r2SCAN0 gives double perovskite F<sub>6</sub>GaK<sub>2</sub>Na a magnetic moment per atom of 0.00 μB per atom.